Simulation summary

monoclinic ZrHf2S4Se2 (C2, monoclinic), sheet, 2L; r²SCAN+D3(BJ); calculated band gap: 1.3 eV
trigonal InGeS3 (P-31m, trigonal), sheet, 2L; HSE06+D3; calculated band gap: 2.5 eV
monoclinic Al3GaW3Ge2 (C2, monoclinic); DFT-HSE06; calculated band gap: 0.0 eV
CoFe2Mn, (11-20) film, approx. thickness 7 Å, Pd instead of the outermost Mn; DFT-r2SCAN; calculated band gap: 0.0 eV
orthorhombic Zn12Ru3Fe (Amm2, orthorhombic); HSE12s; calculated band gap: 0.0 eV
RbSnCl3 (Amm2), (010) surface, 7.6 Å film; DFT-HSE06 (remark: doubtful: the cells may differ in a second way, such as a distortion that only some of them made, so their differences needn't come from the stated change); calculated band gap: 3.6 eV
CuPdLa2O6, (11-20) film, approx. thickness 8 Å, S instead of the outermost O; DFT-PBEsol; calculated band gap: 0.0 eV
rhombohedral ZrSHBr (R3m, rhombohedral); evGW@r²SCAN; calculated band gap: 3.6 eV
(1 0 0) tetragonal Al3V4 surface (I4/mmm, tetragonal), 7.8 Å thick; DFT-PBEsol; calculated band gap: 0.0 eV
monoclinic Hf2TeSe5 (Pm, monoclinic); HSEsol; calculated band gap: 0.0 eV
(1 1 0) orthorhombic CdMgTe2 surface (Pmc21, orthorhombic), 15.8 Å thick; HSE12s; calculated band gap: 2.6 eV
Ca2Zn3In (Cm); optPBE-vdW; calculated band gap: 0.0 eV